First-principles data

According to PBEsol+DMFT, GeCu2O4 (space group Fddd) (+1% biaxial strain in the (110) plane) has a largest long-lived d-shell local moment in the paramagnetic state of 0.855 Bohr magnetons and a largest instantaneous d-electron local moment of 0.939 Bohr magnetons.
At the PBEsol+DMFT level, NiGaAl (space group No. 216) shows a largest long-lived d-shell local moment in the paramagnetic state of 0.017 Bohr magnetons, a largest instantaneous d-electron local moment of 0.942 Bohr magnetons and a mass enhancement factor of 1.077.
According to PBEsol+DMFT, Co2GaAl (space group Fm-3m) has a largest long-lived d-shell local moment in the paramagnetic state of 0.173 Bohr magnetons, a largest instantaneous d-electron local moment of 1.342 Bohr magnetons and a mass enhancement factor of 1.438.
According to PBEsol+DMFT, IrRh2 (space group No. 71) has a largest long-lived d-shell local moment in the paramagnetic state of 0.093 Bohr magnetons, a largest instantaneous d-electron local moment of 1.300 Bohr magnetons and a mass enhancement factor of 1.119.
At the PBEsol+DMFT level, TiBiTe2 (space group No. 187) shows a largest long-lived d-shell local moment in the paramagnetic state of 0.406 Bohr magnetons, a largest instantaneous d-electron local moment of 1.659 Bohr magnetons and a mass enhancement factor of 1.318.
According to PBEsol+DMFT, MoSi2C3 (space group No. 119) has a largest long-lived d-shell local moment in the paramagnetic state of 0.403 Bohr magnetons, a largest instantaneous d-electron local moment of 1.808 Bohr magnetons and a mass enhancement factor of 1.302.
According to PBEsol+DMFT, SmNi2P2 (space group No. 69) ((001) plane strained biaxially by +1%) has a largest long-lived d-shell local moment in the paramagnetic state of 0.043 Bohr magnetons, a largest instantaneous d-electron local moment of 0.972 Bohr magnetons and a mass enhancement factor of 1.155.
At the PBEsol+DMFT level, LiNbIrTl (space group No. 216) shows a largest long-lived d-shell local moment in the paramagnetic state of 0.000 Bohr magnetons and a largest instantaneous d-electron local moment of 1.732 Bohr magnetons.
At the PBEsol+DMFT level, Cr2AlB (space group No. 194) shows a largest long-lived d-shell local moment in the paramagnetic state of 0.333 Bohr magnetons, a largest instantaneous d-electron local moment of 1.927 Bohr magnetons and a mass enhancement factor of 1.333.
According to PBEsol+DMFT, K2BaMnBr6 (space group P-3m1) has a largest long-lived d-shell local moment in the paramagnetic state of 4.874 Bohr magnetons and a largest instantaneous d-electron local moment of 4.886 Bohr magnetons.
According to PBEsol+DMFT, CuPtF6 (space group No. 148) (ε_[0001] = -1%, uniaxial) has a largest long-lived d-shell local moment in the paramagnetic state of 0.950 Bohr magnetons and a largest instantaneous d-electron local moment of 0.985 Bohr magnetons.
According to PBEsol+DMFT, ordered Hf1.5Zr0.5Rh (space group No. 99) has a largest long-lived d-shell local moment in the paramagnetic state of 0.087 Bohr magnetons, a largest instantaneous d-electron local moment of 1.226 Bohr magnetons and a mass enhancement factor of 1.049.